Calculated properties

formula  symmetry  case  method  remark  maximum zone-center phonon frequency (no LO-TO splitting) [cm⁻¹]
Mg2Pb2S3Se  R3m  -  GGA-PBEsol  without LO-TO splitting  332
YCu2As2  P-3m1  -  PET-OMat-S (machine-learned potential)  without LO-TO splitting  213
Mn2Ge2STe3  R3m  -  MACE-MPA-0 (machine-learned potential)  not the ground state; without LO-TO splitting  175
SrCaNCl  P-3m1  -  GGA-PBEsol  without LO-TO splitting  480
Cd2Zn3SSe4  R3m  -3% biaxial strain in the (11-20) plane  PET-OMat-S+D3(BJ) (machine-learned potential)  without LO-TO splitting  329
ordered Sc0.4Al0.6N  Imm2  -  GGA-PBEsol  without LO-TO splitting  745
Cu2Sn  Fm-3m  -  WC  without LO-TO splitting  192
CaAgP  P63/mmc  -  GGA-PBEsol  without LO-TO splitting  273
NiTe  R-3m  +2% uniaxial strain along [1-100]  DFT-LDA  without LO-TO splitting  253
CdZn2Te3  P3m1  -  HSE  without LO-TO splitting  185
InSnF5  Immm  +0.75% biaxial strain in the (001) plane  r²SCAN  without LO-TO splitting  576
Al5Sn  Cmmm  -  HSE  without LO-TO splitting  287